| formula | space group | case | functional | remark | result |
|---|---|---|---|---|---|
| Hf5N4 | I4/m, #87 | (001) face | the study of adsorption in BEEF-vdW (on RPBE's structures) | - | spread of the adsorption energy of H over BEEF-vdW's ensemble 0.10 eV |
| Ti3Tc2Zn | P4/mmm | (001) surface | DFT (r2SCAN) | - | surface energy 1.76 J/m² |
| ZnIn2SnP4 | I-4, #82 | (001) face | r2SCAN+rVV10 | - | surface energy 1.03 J/m² |
| BiGaTeO6 | P312, #149 | - | the study of doping limits (r2SCAN+rVV10, against HSE06's band edges) | - | n-type doping limit below the conduction-band bottom 1.14 eV; p-type doping limit above the valence-band top 0.60 eV |
| γ-TiAl | P4/mmm, #123 | - | DFT (PBEsol) | - | net magnetic moment 0.00 μB per atom |
| CoIr4 | I4/m, #87 | (110) face | DFT (r2SCAN) | - | surface energy 3.06 J/m² |
| cristobalite-type BAsO4 | - | - | hybrid DFT (HSE06) | - | calculated band gap 6.88 eV |
| CdZn4S5 | Cmc21 | (510) surface | DFT (r2SCAN) | - | surface energy 0.48 J/m² |
| HfNi2Si2 | I4/mmm, #139 | (116) face, without spin polarization | DFT (r2SCAN) | - | work function 4.32 eV |
| Sr3MnTi2O9 | P-3m1, #164 | - | DFT (r2SCAN) | - | shear modulus 124 GPa; Young's modulus 306 GPa |
| CuGaTeS | Cc, #9 | - | r2SCAN+rVV10 | - | volume 22.3 Å³ per atom |
| Zr4BN3 | Pm-3m, #221 | - | DFT (r2SCAN) | - | density 6.88 g/cm³; energy above competing phases 21 meV/atom; cohesive energy 7.07 eV/atom; states at Fermi level 0.30 per eV per atom |
| HfMoSb4 | Cm, #8 | (010) face | the study of a molecule's splitting in DFT (r2SCAN, on a path from the gas that only a learned potential relaxed) | on (010) | barrier to splitting gaseous H2 in r2SCAN 0 eV |
| Sc3MgCd4 | I4/mmm | - | DFT (r2SCAN) | - | formation energy -0.31 eV per atom |
| 2H-VTe2 | - | - | r2SCAN+rVV10 | - | formation energy -0.41 eV per atom |
| K4U3O10 | I4/mmm | - | DFT (r2SCAN) | - | formation energy -3.04 eV per atom |